Q: What does transition-state theory on RPBE//r2SCAN+rVV10 give for the reaction O-Sc(C5H5)2* + H2O → O-Sc(C5H5)(OH)* + CpH (co-reactant's ligand exchange; following O-H* + ScCp3 → O-Sc(C5H5)2* + CpH; the grafted Sc is bonded to one O and one OH of the surface) on α-cristobalite SiO2(101) with 4.9 single silanols per nm² (1.63 nm² cell) (remark: r2SCAN+rVV10 missed its lab check on barriers)?
A: The log10 of the rate of crossing the barrier in s⁻¹ (from the gas at 1 Torr, per free site, 300 °C) is 2.1, the log10 of the rate of crossing the barrier in s⁻¹ (from the gas at 1 Torr, per free site, 400 °C) is 2.1, the log10 of the rate constant of crossing the barrier in s⁻¹ (from the adsorbed state, 100 °C) is 1.1, the log10 of the rate constant of crossing the barrier in s⁻¹ (from the adsorbed state, 200 °C) is 3.3, the log10 of the rate constant of crossing the barrier in s⁻¹ (from the adsorbed state, 300 °C) is 4.8 and the log10 of the rate constant of crossing the barrier in s⁻¹ (from the adsorbed state, 400 °C) is 5.8.